Simulation summary

formula  symmetry  case  functional  remark  result
Al- and Cl-doped o-ZrO₂ (Pca2₁), Al on 3.12% of cation sites and Cl on 1.56% of anion sites  -  stress-free, one quasi-random Zr31AlO63Cl cell  r²SCAN+rVV10  -  Bader charge of Al (average) 2.58 e; Bader charge of Zr (average) 2.69 e; Bader charge of O (average) -1.35 e; Bader charge of Cl (average) -0.77 e
θ-Al₂O₃  #12  complex formed by a hafnium dopant on an aluminum site and interstitial hydrogen (Hf_{Al}–Hᵢ), charge +1, spin 1/2, on the Al site with 6 O at a mean 1.93 Å, about Cs symmetry, nucleus: Hf with 6 O at 2.02 to 2.22 Å and 1 H at 2.48 Å, part of the defect, 2.48 Å from the atom with the most spin  HSE06 hybrid DFT  hardly checked against measurements for such a metal; this charge is never the stable one; the orbital term is left out, and may be large; the isotropic part lacks core polarization  smallest-magnitude principal value of the ¹⁷⁷Hf hyperfine tensor 112 MHz; ¹⁷⁷Hf A-tensor eigenvalue of intermediate magnitude 122 MHz; hafnium-177 hyperfine interaction tensor eigenvalue farthest from zero 139 MHz
out-diffusion of F toward the Si-terminated hexagonal MoSi₂(101̄1) surface  -  the most weakly bound atom of an adsorbed layer of 9.8 F atoms/nm² (7 per cell), with the others left on the surface, from its most stable site up to 2.15 Å deep to that on the surface  rev-vdW-DF2  not checked against measurements; a whole plane shifted sideways, so it may depend on the slab's size; the saddle leads to a state with another adatom moved; not the effective barrier, as the route passes a lower minimum that would trap the atom  E_TS − E_IS without zero-point energy 0.08 eV
amorphous indium gallium oxide with an atomic In:Ga ratio of 3:1  -  O atom (bonded to 1 In and 2 Ga at 1.85 to 2.26 Å), defect-free, quenched sample 7  r²SCAN with semicore states  such values missed their lab check; a learned potential made the glass  ¹⁷O QCC (C_Q) 3.80 MHz